First-principles data

formula, case, functional, ionization potential [eV]
layered α-AlLiO2(11-20) slab, film 7.0 angstroms in thickness, r2SCAN+D4, 5.89